Crystal, Symmetry, Theory, Result
K2Na3I5 (potassium sodium iodide), C2/m, r2SCAN+rVV10, calculated least direct gap with spin-orbit coupling 3.89 eV
KTlIn2I8 (potassium thallium indium iodide), I-4m2, r2SCAN+rVV10, field gradient Vzz (K) -0.41 ×10²¹ V/m²; field gradient's asymmetry (K) 0.00; quadrupole coupling size (K) 0.591 MHz; highest NQR line (K) 0.296 MHz; field gradient Vzz (Tl) -2.42 ×10²¹ V/m²; field gradient's asymmetry (Tl) 0.00
Pb2GdAl3O8 (lead gadolinium aluminum oxide), Pn-3m, r2SCAN meta-GGA, log moment slope with log volume 0.02; hydrostatic bulk modulus 108 GPa
Hf-Ta-Au compound Hf2TaAu, P4/mmm, r2SCAN meta-GGA, mean Bader charge (Hf) 1.11 e; mean Bader charge (Ta) -0.72 e; mean Bader charge (Au) -1.50 e